Computed values

| crystal | space group | case | method | remark | result |
|---|---|---|---|---|---|
| first intermediate in the aqueous cleavage of the Si-O bond of Si(OH)2-O in the ring Si(OH)2O(Si(OH)2O) (a cluster model of strained SiO2) by HF with H3O⁺ | - | 3 further explicit waters, etchant at 1 mol/L, its parts already together, associative path; at this point: adduct | B3LYP-D4/C-PCM | - | Si–O(leaving group) distance 1.792 Å; new Si–F bond length 1.667 Å; new bond–leaving group bond angle 88 ° |
| cubic Si | #227 | Al on Si's site at the intrinsic stacking fault on (111), q = -1, with respect to the same defect in the bulk | HSE06 on r2SCAN geometries (VASP) | not checked against measurements | site energy at 0.4 Å from the fault center (hexagonal stacking) -0.053 eV; site energy at 2.8 Å from the fault center (hexagonal stacking) -0.037 eV |
| low-cristobalite SiO₂(101) with 4.9 single silanol groups per square nanometre | - | reaction O-AlMe(OiPr)* + H2O + H2O → O-Al(OH)(OiPr)* + CH4 + H2O (co-reactant's ligand exchange; following O-H* + AlMe2(OiPr) → O-AlMe(OiPr)* + CH4; the grafted Al is bonded to one O and one OH of the surface), A = 1.63 nm² per surface cell | HSE06-D3(BJ)//r2SCAN+rVV10 | r2SCAN+rVV10 missed its lab check on barriers | barrier height referenced to the adsorbed state 1.19 eV; apparent activation energy (TS relative to the separated reactants) -0.37 eV; reverse activation energy from the adsorbed products 1.67 eV |
| wurtzite BeO | #186 | point defect P(Be), q = +3, defect density 1×10²⁰ cm⁻³, without phonon-carrier scattering, orientational average | HSE06 (partly with r2SCAN force constants) + T-matrix and Boltzmann transport | the same calculation in r2SCAN missed its lab check on dopants that give free carriers; the defect's scattering is probably a little low; from a small supercell, whose images affect the defect strongly; the force constants are rough | decrease in the lattice contribution to the thermal conductivity at room temperature 61 %; 1/κ_defective − 1/κ_pristine at room temperature 4.1 m K/kW |
| CoSi | P213 | In on Co's site | PBEsol | not checked against measurements; may not be converged with the cell's size | formation energy above that of the most favorable In site, at the Co-rich extreme where the formation energy of a native defect falls to zero 4.15 eV; formation energy above that of the most favorable In site, at the Si-rich extreme where the formation energy of a native defect falls to zero 0.08 eV; ΔEf relative to the most stable In site (midpoint chemical potentials) 2.12 eV |
| molybdenum vacancy in free-standing single-layer 2H-MoTe₂ | - | - | HSE06 | such values missed their lab check | charge-state transition level (+/0) referenced to the VBM 0.26 eV; charge-state transition level (+/0) under the CBM 1.31 eV; ε(+1/0) − E_vac -4.95 eV; charge-state transition level (0/−) referenced to the VBM 0.78 eV; charge-state transition level (0/−) under the CBM 0.79 eV; ε(0/-1) − E_vac -4.44 eV |
| monoclinic (P21/c) ZrO2 with Gd on 3.12% of the cation sites and Nb on 3.12% of the cation sites | - | stress-free, one quasi-random Zr30GdNbO64 cell | LDA | - | mean strain-clamped static permittivity, electronic plus ionic 19.9; smallest principal component of the clamped static dielectric tensor 16.1; middle principal static relative permittivity at fixed strain 20.8; largest principal static dielectric constant at fixed strain 22.8 |
| amorphous Si₃N₄ with 4.3 NH₂ and 4.3 NH per 100 Å² of surface | - | HfCl4 adsorbed on a full inhibitor layer of methanesulfonic acid (bound by MeSO3H + NH2* → CH3SO3* + NH3; 3.4 per nm²), less one molecule per cell,, A = 1.16 nm² per cell | optB88-vdW//r2SCAN+rVV10 | not checked against measurements; a better pose may have been missed; one patch of a glass that a learned potential made; the slab has a lower form | ΔE_ads for the molecularly adsorbed state (negative = stable) -1.23 eV |